{"formula": "hexagonal BaF2", "sg": "P6_3/mmc", "xc": "DFT-r2SCAN", "total energy relative to the CaF₂-type structure [meV/atom]": 95.45}
{"formula": "tetragonal CaF2", "sg": "P4_2/mnm", "xc": "DFT-r2SCAN", "total energy relative to the CaF₂-type structure [meV/atom]": 87.42}